Calculated properties

Formula & Symmetry & System & experiment & Functional & Remark & Result \\
\hline
In$_2$GaNSb$_2$ & No. 156 & - & - & PET-OMat-S (machine-learned potential) & - & lowest zone-centre optic mode frequency (negative when imaginary) 29.23 cm^-1 \\
Ni3Al2Sn & P-3m1 & - & - & DFT (r2SCAN) & - & average volume per atom 13.0 Å^3/atom \\
Cu$_2$NbAs$_2$ & No. 164 & - & - & DFT-PBEsol & without LO-TO splitting & highest optical phonon frequency at Γ 241 cm^-1 \\
CsK$_2$BiF$_6$ & No. 146 & - & - & SevenNet-l3i5 (machine-learned potential) & - & bulk modulus K 23 GPa \\
NaRhSe2 & R3m & - & - & revTPSS & - & effective mass of electrons 0.26 mₑ \\
CuAl$_4$Si & No. 166 & on the lattice of PtAl4Si & - & hybrid DFT (HSE06) & - & computed bandgap energy 0.00 eV \\
Mg$_2$AuAg & No. 225 & started as Fm-3m & - & RPA@r2SCAN & - & E$_{form}$ -0.40 eV per atom \\
BaMg$_2$Cu$_2$ & No. 139 & +1.5% uniaxial strain along [001] & - & DFT (r2SCAN) & - & lattice constant a 4.376 angstrom; cell parameter along the c axis 12.37 angstrom; ρ$_{calc}$ 4.390 g/cm3; mean nearest-neighbour distance 2.864 angstrom; shortest center-to-vertex distance in the Ba coordination polyhedron 3.369 angstrom; longest center-to-vertex distance in the Ba coordination polyhedron 3.787 angstrom \\
Sb3Al2PAs4 & R3m & - & - & AM05 & - & average DOS within approximately ±0.2 eV of the Fermi level 0.357 states/eV per atom \\
Sc2Ni4BCSi2 & Amm2 & - & - & hybrid DFT (HSE06) & - & average DOS within approximately ±0.2 eV of the Fermi level 0.415 states/eV per atom \\
Zr$_2$N$_2$Te & No. 194 & at 15 GPa & - & DFT (r2SCAN) & without LO-TO splitting & highest optical phonon frequency at Γ 639 cm^-1 \\
Pt (platinum) & No. 225 & - & plasma energy = 5.1 eV & DFT-PBEsol & - & average DOS within approximately ±0.2 eV of the Fermi level 1.790 states/eV per atom; mean Fermi velocity ⟨v$_F$⟩ 4.316 10⁵ m/s; orientationally averaged unscreened plasma frequency 8.863 eV; direction-averaged ρλ 3.459 10⁻¹⁶ Ω m² \\